First-principles data

Formula  Case  Theory  Remark  Result
otherwise H-covered Ge(110)  band of the Ge-H stretch of GeH bonded to three Ge (one mode per cell) at the reacting site before the step SiH2Cl2(g) → SiHCl2* + H* (at two bonded surface atoms (bare Ge and bare Ge)), 1.4 nm² cell  r²SCAN+rVV10  -  bond length averaged over the stretching bonds 1.550 angstrom; bond-projected interatomic force constant in Cartesian coordinates 14.3 eV/Å²
NH2/NH-terminated β-Si3N4(0001) (6.0 NH2 nm⁻², 6.0 NH nm⁻²)  band of the C-H stretch of CH3 bonded to N (the lower in wavenumber of 2 such; 2 modes per cell) at the reacting site after the step N-H* + SiMe2(NMe2)2 → N-SiMe2(NMe2)* + HNMe2, 1.5 nm² cell  rev-vdW-DF2  the product may have lower forms  bond length averaged over the stretching bonds 1.112 angstrom
(101) surface of low cristobalite (SiO2) carrying 2.4 Me3SiO and 2.4 OH groups per nm²  band of the symmetric C-H stretch of CH3 bonded to Si (12 modes per cell), 1.6 nm² cell  rev-vdW-DF2  one of several forms of this termination  bond length averaged over the stretching bonds 1.103 angstrom
bare p(2x2) Si(100) slab with buckled Si–Si dimers  band of the Mo-Cl stretch of Cl bonded to Mo (mixed with the motion of the slab's own bonds; one mode per cell) at the reacting site after the step MoO2Cl2 → MoO2Cl* + Cl*, 1.2 nm² cell  r²SCAN+rVV10  the product may have lower forms  bond length averaged over the stretching bonds 2.288 angstrom; bond-projected interatomic force constant in Cartesian coordinates 13.1 eV/Å²
hydroxylated wurtzite ZnO(0001), with 5.6 bridging OH per nm²  band of the Zn-O stretch of O bonded to Mo and Zn (mixed with the skeletal bend at Mo bonded to Cl and four O; one mode per cell) at the reacting site after the step O-H* + MoO2Cl2 → O-MoO2Cl* + HCl, 1.1 nm² cell  r²SCAN+rVV10  the slab has an unscreened polarization field; the product may have lower forms  bond length averaged over the stretching bonds 1.976 angstrom; bond-projected interatomic force constant in Cartesian coordinates 5.0 eV/Å²; weight of the assigned motion in the band 38 %
AlN(10-10) surface with each top-layer Al capped by one NH2 and each top-layer N by one H  band of the antisymmetric N-H stretch of weakly hydrogen-bonded NH2 bonded to Al and Hf (one mode per cell) at the reacting site after the step N-H* + Hf(NEtMe)4 → N-Hf(NEtMe)3* + HNEtMe, 0.9 nm² cell  rev-vdW-DF2  the product may have lower forms  bond length averaged over the stretching bonds 1.033 angstrom
hydroxyl-terminated α-Al2O3(0001) (15.3 μ-OH/nm²)  band of the O-H stretch of OH bonded to Hf (one mode per cell) at the reacting site after the step O-HfCl3* + H2O → O-HfCl2(OH)* + HCl (earlier: HfCl4 binds at O-H and loses Cl as HCl), 1.4 nm² cell  DFT-PBEsol  the product may have lower forms  bond length averaged over the stretching bonds 0.969 angstrom
amorphous Ta2O5 surface model (OH coverage = 4.7 nm⁻²)  band of the O-H stretch of OH bonded to two Ta (the lower in wavenumber of 2 such; one mode per cell), 1.3 nm² cell  DFT-PBEsol  one small patch, and a learned potential made the glass  bond length averaged over the stretching bonds 0.978 angstrom
hydroxylated monoclinic HfO2(-111) slab carrying 2.3 bridging and 2.3 terminal OH groups per square nanometer  band of the antisymmetric Mo-C stretch of C bonded to Mo and O (mixed with the skeletal bend at Mo bonded to five C and O; skeletal bend at C bonded to Mo and O; the lower in wavenumber of 2 such; one mode per cell) at the reacting site after the step Mo(CO)6 → Mo(CO)5* + CO, 1.3 nm² cell  rev-vdW-DF2  the product may have lower forms  bond length averaged over the stretching bonds 2.062 angstrom